[MACE-MPA-0+D3(BJ) (machine-learned potential)] Br1 P1 Ti1 (P3m1, trigonal): G_H = 20.62 GPa, polycrystalline Young's modulus (Hill) = 51.71 GPa, elastic constant C11 = 73.65 GPa, elastic constant C12 = 14.72 GPa, elastic constant C13 = 15.73 GPa, elastic constant C33 = 75.17 GPa
[DFT (LDA)] Hf1 Mo1 S4 (P-6m2, hexagonal): G_H = 29.34 GPa, polycrystalline Young's modulus (Hill) = 75.70 GPa, elastic constant C11 = 186.3 GPa, elastic constant C12 = 76.13 GPa, elastic constant C13 = 13.75 GPa, elastic constant C33 = 63.44 GPa